Calculated properties

| crystal | symmetry | system | theory | remark | result |
|---|---|---|---|---|---|
| AlN(10-10) with NH2 and H coadsorbed one per site on all first-layer Al and N atoms respectively | - | band of the N-H stretch of hydrogen-bonded NH bonded to three Al (one mode per cell) at the reacting site before the step N-H* + N-Hf(NH2)3* → (N)2Hf(NH2)2* + NH3 (earlier: HfCl4 binds at N-H and loses Cl as HCl, then NH3 replaces the grafted group's Cl with NH2, releasing HCl (three times)), 0.9 nm² supercell | r²SCAN+rVV10 | - | ω_harm 3183 cm-1; harmonic frequency with H replaced by D 2326 cm-1 |
| zinc-blende SiGe | - | W substitutional on Si, an ordered alloy, charge 0, spin 1, about Td symmetry, nucleus: Si with 4 Ge at 2.40 Å, 3.95 Å from the atom with the most spin, mean of 12 alike | PBEsol on HSE06 geometries | the isotropic part lacks core polarization | Fermi-contact hyperfine coupling a for silicon-29 -21.2 MHz; axial component b of the ²⁹Si hyperfine tensor (A∥ = a + 2b) -1.11 MHz |
| clean (110) surface of tantalum | - | N atom (in NH; bonded to H, and to 4 Ta of the surface) of the adsorbed product of the step NH2* → NH* + H* (earlier: NH2 is adsorbed alone), θ = 0.81 nm⁻² | r²SCAN ΔSCF on r²SCAN+rVV10 geometries | not checked against measurements; the product may have lower forms | N 1s BE shift from N with 3 bonded H neighbors in NH3 vapor (WF of the adsorbate-free surface added) -3.34 eV; initial-state N 1s binding energy shift (vs. N bound to 3 H in gaseous NH3, work function of the adsorbate-free surface added) 1.64 eV; final-state (FS) term of the N 1s CLS (ref. N bound to 3 H in NH3 gas, adsorbate-free surface WF added) -4.98 eV |
| a-HfO2 with OH coverage of 6.7 nm⁻² | - | Br atom (bonded to Hf of the surface; accepting an H bond from O) of reacted SiBr4 (split into Br3Si (on O) and Br (on Hf)), θ = 0.84 nm⁻² | r²SCAN+rVV10 | one small patch, and a learned potential made the glass; other products may be lower | bond length between adsorbate Br and surface Hf 2.68 Å; H···acceptor distance of the hydrogen bond accepted from O 2.70 Å; vertical distance above the highest heavy atom of the adsorbate-free surface -0.6 Å |
| F-decorated V_O near the interface between amorphous Al2O3 and monolayer WSe2 | - | at a depth of 1.7 Å in amorphous Al2O3 from interface 1 | HSE06+D3(BJ) | one site in one model; not checked against measurements | energy gain on capture of a free F atom (positive if bound) without change of the charge state +1 6.95 eV; energy gain on capture of a free F atom (positive if bound) without change of the charge state 0 5.24 eV; binding energy of F relative to the free atom (positive = bound), Fermi energy at the gap centre of monolayer WSe2 6.00 eV |
| reaction Zr(MeCp)2(CH3)* → Zr(MeCp)(CH3)* + (MeCp)* on Si-terminated ZrSi2(021) (axes c < a < b) | - | - | harmonic transition-state theory on r²SCAN+rVV10//rev-vdW-DF2 | the same calculation in rev-vdW-DF2 missed its lab check on barriers; DFT didn't follow the whole path; further bonds break past the saddle | log10(k_1/s⁻¹), forward step, T = 200 °C 3.4; log10(k_1/s⁻¹), forward step, T = 300 °C 5.2; log10(k_1/s⁻¹), forward step, T = 400 °C 6.5; log₁₀(k_−1/s⁻¹), reverse step, per site with θ = 1 for each reacting adsorbate, T = 300 °C 1.3 |
| HfB2 | P6/mmm | interstitial O, ground-state site, O–B coordination number 1, oxygen uptake from H2O with H2 evolution | r2SCAN | not checked against measurements | energy of solution ΔE_sol (ZPE not included) 4.34 eV; dissolution energy including zero-point vibrational energy 4.17 eV |
| cyclo[CCCHCH2CHCCHCH]* → CCHCH2CHCCHCHC* on Pt(111) | - | - | rev-vdW-DF2 | not checked against measurements | energy of reaction with all species adsorbed separately -0.67 eV |
| amorphous In-Ga-Zn oxide (In:Ga:Zn = 5:1:6) | - | O atom (bonded to 1 In and 3 Zn; 3.35 Å from the defect) at an O vacancy with one H 2.1 Å away (charge -1; as H on metal; the missing O was bonded to 2 In and 2 Zn; the metals nearest to the vacant site are In at 1.4 Å, Zn at 2.2 Å, Zn at 2.6 Å, Zn at 2.7 Å and In at 2.7 Å) | r2SCAN | not checked against measurements; a learned potential made the glass; the structure isn't a minimum in HSE06; it may ionize in a larger cell; metals trap two of the electrons, and in HSE06 such forms are almost never as stable as charge +1; without the cell's charged background, about 0.2 eV higher per unit of positive charge; with the core hole its sign may differ | initial-state O 1s core-level shift (CLS) from the mean O binding energy in the defect-free film 0.30 eV; change in the atom's initial-state O 1s binding energy on introducing the defect 0.01 eV |
| low-cristobalite SiO2(101) (single-silanol coverage: 4.9 nm⁻²) | - | band of the Mo-Cl stretch of Cl bonded to Mo (one mode per cell) at the reacting site after the step O-MoCl4* + H2O → O-MoCl3(OH)* + HCl (earlier: MoCl5 binds at O-H and loses Cl as HCl), 1.6 nm² supercell | r²SCAN+rVV10 | the product may have lower forms; less sure, as it couples to atoms that were held | relative weight of the specified vibration in the band 73 % |
| the reactant complex of the gas-phase insertion Co(tmeda)Cl2 + SiF2 → Co(SiClF2)(tmeda)Cl | - | quartet; tmeda: tetramethylethylenediamine | PW6B95-D3(BJ)//ωB97X-D3(BJ) | not checked against measurements | enthalpy relative to the separated reactants at 298 K -59.2 kJ/mol |
| a-In-Zn-O (cation ratio In:Zn = 2:1) | - | In atom (bonded to 5 O; 3.99 Å from the defect) at interstitial H (charge +1; as a hydroxyl; nearest metals Zn at 2.4 Å, In at 2.5 Å, In at 2.6 Å, In at 2.7 Å and Zn at 2.8 Å) | r2SCAN | such values missed their lab check, which had only other elements; a learned potential made the glass; the sign means little, as η is near 1 | ¹¹⁵In NMR quadrupolar coupling parameter C_Q 152 MHz; η (EFG) 0.99 |